Crystal  Symmetry  Case  Theory  Result
Nb₂V₂CN₃  Cm, #8  -1% uniaxial strain parallel to [001]  PET-OMAD-S (machine-learned potential)  energy relative to the unstrained cell 1.072 meV/atom; uniaxial stress, positive in tension -3.586 GPa
wurtzite SiGe  -  ε_biax = +1.2% in the (0001) plane  GFN1-xTB (tight binding)  energy relative to the unstrained cell 3.293 meV/atom; mean in-plane stress, positive in tension 1.863 GPa
InGaSb₂  P3m1, #156  -1.2% uniaxial strain parallel to [112̄0]  DFT (LDA)  energy relative to the unstrained cell 0.927 meV/atom; uniaxial stress, positive in tension -0.835 GPa
W₂MoTe₂SSe₃  -  two-dimensional crystal, +0.75% equibiaxial in-plane strain  Stillinger-Weber (force field)  energy relative to the unstrained cell 1.462 meV/atom; mean in-plane stress, positive in tension 0.944 N/m